[r²SCAN] F3 Ga1 (R-3c), at 300 K: frequency below which heat is carried (50%) = 82 cm-1, frequency below which heat is carried (90%) = 218 cm-1
[r²SCAN] Ag1 F6 Pt1 (P-1), at 300 K: frequency below which heat is carried (50%) = 43 cm-1, frequency below which heat is carried (90%) = 165 cm-1
[r²SCAN] Dy3 Ga1 S6 (Cmc21), at 600 K: frequency below which heat is carried (50%) = 38 cm-1, frequency below which heat is carried (90%) = 87 cm-1
[r²SCAN] L10-ordered MnGa, at 300 K: frequency below which heat is carried (50%) = 132 cm-1, frequency below which heat is carried (90%) = 192 cm-1
[r²SCAN] HoAsS (Pnma), at 300 K: frequency below which heat is carried (50%) = 86 cm-1, frequency below which heat is carried (90%) = 158 cm-1
[r²SCAN] Cu2HgSiSeS3 (Cm), at 300 K: frequency below which heat is carried (50%) = 27 cm-1, frequency below which heat is carried (90%) = 82 cm-1
[r²SCAN] Cd1 O2 Zn1 (P3m1), at 300 K: frequency below which heat is carried (50%) = 61 cm-1, frequency below which heat is carried (90%) = 137 cm-1
[r²SCAN] Fe1 Mn1 Sn1 Ta1 (F-43m), at 300 K: frequency below which heat is carried (50%) = 72 cm-1, frequency below which heat is carried (90%) = 127 cm-1
[r2SCAN+rVV10] Ag1 Cu2 Se4 Ta1 (P-42m), at 300 K: frequency below which heat is carried (50%) = 26 cm-1, frequency below which heat is carried (90%) = 49 cm-1
[r2SCAN+U] Mn2 O14 P4 Sr1 (P-1), at 600 K: frequency below which heat is carried (50%) = 66 cm-1, frequency below which heat is carried (90%) = 424 cm-1
[r²SCAN] triclinic CuWO4 (P-1), at 600 K: frequency below which heat is carried (50%) = 62 cm-1, frequency below which heat is carried (90%) = 290 cm-1
[r2SCAN+U] Cr2 O6 U1 (P-31m), at 600 K: frequency below which heat is carried (50%) = 82 cm-1, frequency below which heat is carried (90%) = 253 cm-1
[r2SCAN+rVV10] Ba1 Sr2 Te3 (P-3m1), at 600 K: frequency below which heat is carried (50%) = 53 cm-1, frequency below which heat is carried (90%) = 88 cm-1
[r²SCAN] Bi2 Cl1 O4 Yb1 (P4/mmm), at 300 K: frequency below which heat is carried (50%) = 61 cm-1, frequency below which heat is carried (90%) = 314 cm-1
[r²SCAN] Zr5Ge4 (P41212), at 300 K: frequency below which heat is carried (50%) = 59 cm-1, frequency below which heat is carried (90%) = 142 cm-1
[r2SCAN+rVV10] Cs1 Ho1 Te3 Zn1 (Cmcm), at 300 K: frequency below which heat is carried (50%) = 32 cm-1, frequency below which heat is carried (90%) = 80 cm-1